compound; symmetry; theory; remark; E_mix (ref. LaCo2As2 and LaCo2Sb2, both I4/mmm) [meV/atom]
ordered LaCo2Sb0.5As1.5; Amm2; WC; doubtful: it includes the strain energy of another functional's geometry; 8.450